DFT results

According to r2SCAN meta-GGA, Pt$_2$Ni$_3$Th (Cmmm, no. 65) has a formation energy per atom of -0.68 eV atom⁻¹.